Task: estimate the r2SCAN+rVV10 result for one He atom in hydrogenated amorphous silicon carbide (SiC:H) with 42% H (modelled as Si40C44H60) (at one cell's bottleneck, centred 1.83 Å from the nearest atom of the undisturbed glass, closest contact He to H 1.92 Å) (remark: the glass is a bond-switching model).
Answer: length of the hop over the barrier 3.9 Å, largest net move of an atom of the glass in the hop over the barrier 0.0 Å, barrier of that single hop from its shallower side (at coarser settings) 0.28 eV and barrier of that single hop from its deeper side (at coarser settings) 0.32 eV

Q: What does r2SCAN+rVV10 give for one triplet O2 molecule in amorphous-phase Si₄O₅N₂ (site: one cell's bottleneck, ring: 6 Si, 3 N, 3 O, center to nearest atom of undisturbed glass: 1.85 Å, shortest contact: O–O 2.47 Å) (remark: a learned potential made the glass; the search can miss sites where the gas takes an electron or reacts)?
A: The length of the hop over the barrier is 1.9 Å, the largest net move of an atom of the glass in the hop over the barrier is 0.4 Å, the barrier of that single hop from its shallower side (at coarser settings) is 0.03 eV and the barrier of that single hop from its deeper side (at coarser settings) is 0.43 eV.

Q: What does r2SCAN+rVV10 give for one Xe atom in hydrogenated amorphous silicon carbonitride (SiCN:H) with 39% H (modelled as Si36N22C28H54) (at one cell's bottleneck, centred 0.98 Å from the nearest atom of the undisturbed glass, closest contact Xe to H 2.59 Å) (remark: the glass is a bond-switching model)?
A: The length of the hop over the barrier is 4.7 Å, the largest net move of an atom of the glass in the hop over the barrier is 2.1 Å, the barrier of that single hop from its shallower side (at coarser settings) is 1.11 eV and the barrier of that single hop from its deeper side (at coarser settings) is 1.49 eV.

Task: estimate the r2SCAN+rVV10 result for one CO2 molecule in amorphous phosphosilicate with a 1:8 phosphorus-to-silicon atom ratio (represented by Si₃₂P₄O₇₄) (closest guest–host pair C···O at 2.52 Å, in one cell's bottleneck, bounded by a ring of 10 Si plus 10 O and centred 2.09 Å from the nearest atom of the glass without the guest) (remark: the glass is a bond-switching model).
Answer: length of the hop over the barrier 2.1 Å, largest net move of an atom of the glass in the hop over the barrier 0.8 Å, barrier of that single hop from its shallower side (at coarser settings) 0.10 eV and barrier of that single hop from its deeper side (at coarser settings) 0.54 eV

Q: What does r2SCAN+rVV10 give for one HF molecule in H-free amorphous silicon oxycarbide with 9 at.% C (Si₄₂C₁₀O₆₄ model) (closest guest–host pair H···O at 1.57 Å, in one cell's bottleneck, bounded by a ring of 7 Si plus 7 O and centred 2.3 Å from the nearest atom of the glass without the guest) (remark: the glass is a bond-switching model; for the intact gas, which may also react with the glass)?
A: The length of the hop over the barrier is 3.9 Å, the largest net move of an atom of the glass in the hop over the barrier is 0.1 Å, the barrier of that single hop from its shallower side (at coarser settings) is 0.16 eV and the barrier of that single hop from its deeper side (at coarser settings) is 0.28 eV.

Q: What does r2SCAN+rVV10 give for one Ne atom in a-SiO₂ (normal density, bond-switching model) (closest guest–host pair Ne···O at 2.43 Å, in one cell's bottleneck, bounded by a ring of 8 Si plus 8 O and centred 2.15 Å from the nearest atom of the glass without the guest) (remark: the glass is a bond-switching model)?
A: The length of the hop over the barrier is 6.2 Å, the largest net move of an atom of the glass in the hop over the barrier is 0.0 Å, the barrier of that single hop from its shallower side (at coarser settings) is 0.54 eV and the barrier of that single hop from its deeper side (at coarser settings) is 0.54 eV.

Task: estimate the r2SCAN+rVV10 result for one H2 molecule in organosilicate glass (SiCOH) with one methyl group to three Si (modelled as Si30C10O55H30) (at one cell's bottleneck, in a ring of 11 Si and 11 O atoms, centred 1.76 Å from the nearest atom of the undisturbed glass, closest contact H to H 2.01 Å) (remark: the glass is a bond-switching model).
Answer: length of the hop over the barrier 5.0 Å, largest net move of an atom of the glass in the hop over the barrier 0.2 Å, barrier of that single hop from its shallower side (at coarser settings) 0.38 eV and barrier of that single hop from its deeper side (at coarser settings) 0.40 eV

Task: estimate the r2SCAN+rVV10 result for one Kr atom in OSG (SiCOH) with two methyl groups per three Si atoms (modeled as Si₂₇C₁₈O₄₅H₅₄) (at the limiting aperture of a single model cell, centered 1.93 Å from the closest atom of the undeformed glass, with a nearest contact of 2.76 Å from diffusant Kr to network H) (remark: the glass is a bond-switching model).
Answer: length of the hop over the barrier 1.6 Å, largest net move of an atom of the glass in the hop over the barrier 1.7 Å, barrier of that single hop from its shallower side (at coarser settings) 0.02 eV and barrier of that single hop from its deeper side (at coarser settings) 0.14 eV

Q: What does r2SCAN+rVV10 give for one He atom in amorphous SiCN:H dielectric whose H atomic fraction is 21% (represented by Si₄₆N₃₂C₂₆H₂₈) (at the bottleneck of one simulation cell, in a ring of 9 Si, 4 C and 5 N atoms, centered 1.49 Å from the nearest atom of the unperturbed glass, shortest contact He–H 1.72 Å) (remark: the glass is a bond-switching model)?
A: The length of the hop over the barrier is 5.3 Å, the largest net move of an atom of the glass in the hop over the barrier is 0.1 Å, the barrier of that single hop from its shallower side (at coarser settings) is 0.50 eV and the barrier of that single hop from its deeper side (at coarser settings) is 0.66 eV.

Task: estimate the r2SCAN+rVV10 result for one H2 molecule in amorphous-phase AlN (closest guest–host pair H···N at 1.67 Å, in one cell's bottleneck, bounded by a ring of 3 Al plus 3 N and centred 1.63 Å from the nearest atom of the glass without the guest) (remark: a learned potential made the glass; for the intact gas, which may also react with the glass).
Answer: length of the hop over the barrier 3.1 Å, largest net move of an atom of the glass in the hop over the barrier 0.2 Å, barrier of that single hop from its shallower side (at coarser settings) 2.66 eV and barrier of that single hop from its deeper side (at coarser settings) 3.44 eV